Calculated properties

AgIn [Amm2, No. 38] | HSE06 | formation energy: 0.00 eV/atom